{"formula": "Pt3RhTe8", "sg": "C2/m", "xc": "r²SCAN+rVV10", "remark": "metallic, and in good metals electrons carry most of the heat", "bulk over shear modulus": 1.55, "longitudinal sound speed [km/s]": 3.29, "transverse sound speed [km/s]": 1.94, "mean sound speed [km/s]": 2.15, "Debye temperature [K]": 219, "minimum lattice thermal conductivity [W/(m K)]": 0.47}